Computed values

PBEsol predicts that neutral In_Ga in InGaAs2 in P3m1 (supercell size: 36 atoms, reference: pure elements) has a defect formation enthalpy ΔH_f of 0.14 eV.
PBE predicts that neutral V_Be (14-fold site) in ThMn12-type Be12Ti (52-atom simulation cell, Be-rich chemical potentials) has a defect formation enthalpy ΔH_f of 1.55 eV.